Computed values

At the r2SCAN-L level, MgCdAs4 (F222) shows an atomic volume of 24.9 Å^3/atom.